Simulation summary

PBEsol predicts that Al₃As₂P (No. 156) has a CBM effective mass of 0.32 m₀.

mBJ gives ordered Sn₀.₅Si₀.₅O₂ (No. 3) (-1% [010] uniaxial strain) a CBM effective mass of 0.66 m₀.

r2SCAN gives Cu4ICl3 (P-43m) a CBM effective mass of 0.26 m₀.

PBE predicts that TiHfSr₂O₆ (No. 38) (biaxially strained by -1.6% in the (001) plane) (remark: doubtful) has a CBM effective mass of 2.29 m₀.

GFN1-xTB (tight binding) gives WSSe (No. 187) a CBM effective mass of 0.58 m₀.

SCAN predicts that HfSrBaGeO₆ (No. 216) has a CBM effective mass of 0.43 m₀.

PBEsol predicts that LuTlO₂ (No. 166) has a CBM effective mass of 0.61 m₀.

PW91 gives TlAlF₄ (thallium tetrafluoroaluminate) (No. 140) (biaxially strained by +0.75% in the (110) plane) a CBM effective mass of 0.54 m₀.

revPBE predicts that Zn₃Cd₃SeTe₅ (No. 8) has a CBM effective mass of 0.08 m₀.

GLLB-SC gives cubic cesium silver bismuth bromide (-0.75% [111] uniaxial strain) (remark: doubtful) a CBM effective mass of 0.30 m₀.

PBE+D3(BJ) gives PtSnS₄ (No. 164) a CBM effective mass of 0.41 m₀.

r2SCAN predicts that Si2GeO6 (C222) (at 10 GPa) has a CBM effective mass of 0.55 m₀.